Computed values

Ni₂Co₅Mn [I4/mmm]
functional: AM05
remark: doubtful: it includes the strain energy of another functional's geometry
formation energy: 0.05 eV/atom

Sb2Al2PAs3 [R3m]
functional: r2SCAN+D3(BJ)+SOC
remark: doubtful: it includes the strain energy of another functional's geometry
formation energy: -0.07 eV/atom

TlPt₃ [Pm-3m]
functional: optPBE-vdW
formation energy: 0.00 eV/atom

SnGaNi [F-43m]
functional: rev-vdW-DF2
formation energy: -0.27 eV/atom

V₃HfSi₂C₆ [P3m1]
functional: MACE-MPA-0 (machine-learned potential)
formation energy: -0.02 eV/atom

Al₂Ga₂PSb₃ [R3m]
functional: r2SCAN+SOC
formation energy: -0.27 eV/atom

Ga₆Sr₄O₁₂Te [I-43m]
functional: r²SCAN
formation energy: -2.39 eV/atom

NbW₂C₂Si [Cm]
functional: BEEF-vdW
remark: doubtful: it includes the strain energy of another functional's geometry
formation energy: 0.15 eV/atom

HfZnAs₂ [R-3m]
functional: r²SCAN
formation energy: -0.51 eV/atom

Sn₂PbCd₃S₆ [Pm]
functional: r²SCAN
formation energy: -0.61 eV/atom

SnAu [Pnma]
functional: LDA
remark: doubtful: it includes the strain energy of another functional's geometry
formation energy: -0.19 eV/atom
measured: SnAu (hexagonal, P63/mmc): formation enthalpy -30.5 kJ/mol (298 K)

PbCdF₆ [R-3]
functional: SevenNet-l3i5 (machine-learned potential)
formation energy: -1.91 eV/atom

Pt₂TiS₆ [C2/m]
functional: LDA
remark: doubtful: it includes the strain energy of another functional's geometry
formation energy: -0.85 eV/atom

PdTl₂Cl₃Br [Amm2]
functional: r²SCAN
formation energy: -0.97 eV/atom

double perovskite Sr2AlTaO6 [Fm-3m]
functional: MS2
formation energy: -3.26 eV/atom

Zn₂BaGe₂ [Fmmm]
functional: MACE-MPA-0 (machine-learned potential)
formation energy: -0.38 eV/atom

Mn2SnNi9 [P-3m1]
functional: optB88-vdW
remark: doubtful: it includes the strain energy of another functional's geometry
formation energy: -0.10 eV/atom

AlZn₂AgS₄ [I-42m]
functional: LDA
formation energy: -0.86 eV/atom

V₂NbTa₄ [Cmmm]
functional: PET-OMAD-S (machine-learned potential)
formation energy: 0.03 eV/atom

Ca2Al3Ge [P-6m2]
functional: r²SCAN
formation energy: -0.37 eV/atom

GaIn₃PAs₃ [R3m]
functional: LDA
formation energy: -0.20 eV/atom

In2AlNAs2 [I-4m2]
functional: r2SCAN+SOC
formation energy: -0.23 eV/atom

AlPtHf [P6₃/mmc]
functional: r2SCAN+SOC
formation energy: -0.99 eV/atom

ZrRb₂ClBr₅ [I4mm]
functional: PBEsol
formation energy: -1.82 eV/atom